Simulation summary

Q: What does DFT-r2SCAN give for the Pd7B4(11-1) surface (space group C2/c) (slab: large)?
A: The r²SCAN adsorption energy of CO is -1.38 eV.

Q: What does DFT-r2SCAN give for the Hf5Ru8In5(001) surface (space group C2/m)?
A: The r²SCAN adsorption energy of CO is -0.19 eV.

Task: estimate the DFT-r2SCAN result for the Pd5B2(100) surface (space group C2/c).
Answer: r²SCAN adsorption energy of CO -1.50 eV

Task: estimate the DFT-r2SCAN result for the AlIrTa2O8(010) surface (space group Cmm2).
Answer: r²SCAN adsorption energy of CO -0.79 eV

Q: What does DFT-r2SCAN give for ordered TiGe0.5Si1.5 (space group C2) (remark: −1.76 eV and −1.44 eV on other faces)?
A: The r²SCAN adsorption energy of CO is -1.74 eV.

Q: What does DFT-r2SCAN give for the ordered Hf0.5Zr0.5O2(001) surface (space group P-1)?
A: The r²SCAN adsorption energy of CO is -0.72 eV, the r²SCAN adsorption energy of H2O is -1.81 eV and the E_ads(CO) − E_ads(H2O) (r2SCAN) is 1.09 eV.

Q: What does DFT-r2SCAN give for Hf2ZrCN2 (space group C2/c)?
A: The r²SCAN adsorption energy of CO is -1.13 eV.